Simulation summary

monoclinic AmMoO5 in P21/c, #14 was studied in r2SCAN, where its saturation magnetization equals 0.59 T. Within r2SCAN, hexagonal LaCo6Sn4 in P-6m2, #187 is found to have a saturation magnetization of 0.54 T and a spin polarisation at the Fermi level of -2 %. Within r2SCAN+U, Co2Mn3O8 in Pmn21 is found to have a saturation magnetization of 0.27 T. Within r2SCAN+U, orthorhombic PaPu2F11 in Ibam, #72 is found to have a saturation magnetization of 0.46 T. RbPuF5 in P-1 was studied in r2SCAN+U, where its saturation magnetization equals 0.40 T. EuSnS2 in P21/c was studied in r2SCAN+rVV10, where its saturation magnetization equals 0.82 T. monoclinic CrTa2SeS5 in Cm, #8 was studied in r2SCAN+rVV10, where its saturation magnetization equals 0.13 T and its spin polarisation at the Fermi level equals -100 %. orthorhombic Mn5GeSi2 in Amm2, #38 was studied in r2SCAN, where its saturation magnetization equals 1.60 T and its spin polarisation at the Fermi level equals -7 %. Within r2SCAN, CrIr5 in Cmmm is found to have a saturation magnetization of 0.15 T and a spin polarisation at the Fermi level of 28 %. Within r2SCAN, tetragonal CoNiPt2 in P4/mmm, #123 is found to have a saturation magnetization of 0.82 T and a spin polarisation at the Fermi level of -68 %. Within r2SCAN+U, triclinic Fr2CuCr4O14·2H2O in P-1, #2 is found to have a saturation magnetization of 0.029 T. Within r2SCAN, tetragonal Fe2Pu3N6 in I4/mmm, #139 is found to have a saturation magnetization of 0.032 T and a spin polarisation at the Fermi level of 54 %. tetragonal SrY3Mg4 in P4/mmm, #123 was studied in r2SCAN, where its saturation magnetization equals 0.014 T and its spin polarisation at the Fermi level equals -11 %. rhombohedral K4La3UTe8 in R-3m, #166 was studied in r2SCAN+rVV10, where its saturation magnetization equals 0.057 T. Within r2SCAN+U, orthorhombic Fe9Ti3O16 in Pnnm, #58 is found to have a saturation magnetization of 0.075 T. tetragonal Na2BaVSe4 in I-42m, #121 was studied in r2SCAN+rVV10, where its saturation magnetization equals 0.052 T and its spin polarisation at the Fermi level equals 100 %. tetragonal UPdAs2 in P4/nmm, #129 was studied in r2SCAN, where its saturation magnetization equals 0.25 T and its spin polarisation at the Fermi level equals 54 %. Within r2SCAN, FeNi9Ge2 in P4/mmm is found to have a saturation magnetization of 0.56 T and a spin polarisation at the Fermi level of -57 %. cubic UIr2 in Fd-3m, #227 was studied in r2SCAN, where its saturation magnetization equals 0.46 T and its spin polarisation at the Fermi level equals 26 %. orthorhombic Tl2UF6 in Immm, #71 was studied in r2SCAN+U, where its saturation magnetization equals 0.14 T. Within r2SCAN, tetragonal TaCrPt2 in P4/mmm, #123 is found to have a saturation magnetization of 0.44 T and a spin polarisation at the Fermi level of -26 %. tetragonal Sc2MoMn in P4mm, #99 was studied in r2SCAN, where its saturation magnetization equals 0.26 T and its spin polarisation at the Fermi level equals -17 %. monoclinic KCe(CO3)2 in C2/c, #15 was studied in r2SCAN+U, where its saturation magnetization equals 0.082 T. tetragonal AmOAt in P4/nmm, #129 was studied in r2SCAN+rVV10, where its saturation magnetization equals 0.90 T and its spin polarisation at the Fermi level equals 100 %. Ba6IrBi2 in P21/c was studied in r2SCAN+rVV10, where its saturation magnetization equals 0.028 T and its spin polarisation at the Fermi level equals 82 %. Within r2SCAN, Nb2Ni3Ru3 in Pmmm is found to have a saturation magnetization of 0.059 T and a spin polarisation at the Fermi level of 3 %. Within r2SCAN, orthorhombic RhPd14In in Amm2, #38 is found to have a saturation magnetization of 0.25 T and a spin polarisation at the Fermi level of -60 %. monoclinic Y8RuAg2 in C2/m, #12 was studied in r2SCAN, where its saturation magnetization equals 0.018 T and its spin polarisation at the Fermi level equals 16 %. Within r2SCAN, cubic Ba8Y3Pt4O18 in Pm-3m, #221 is found to have a saturation magnetization of 0.020 T and a spin polarisation at the Fermi level of -96 %. rhombohedral RbCo2RhCl8 in R-3, #148 was studied in r2SCAN+U+rVV10, where its saturation magnetization equals 0.25 T. Within r2SCAN, Sr3ZnRhO6 in R-3c is found to have a saturation magnetization of 0.079 T and a spin polarisation at the Fermi level of -100 %. cubic K2SrNi(NO2)6 in Fm-3, #202 was studied in r2SCAN+U, where its saturation magnetization equals 0.081 T.